Computed values

hexagonal Bi<sub>2</sub>In (space group P6/mmm), +1.6% uniaxial strain along [1-100] by DFT-r2SCAN -> lattice parameter a 5.751 angstrom, lattice constant c 3.355 angstrom, ρ<sub>calc</sub> 9.420 g/cc, ⟨d<sub>NN</sub>⟩ 3.307 angstrom, shortest bond length from Bi to its first coordination sphere 3.284 angstrom, distance from bismuth to the furthest atom in its first coordination sphere 3.784 angstrom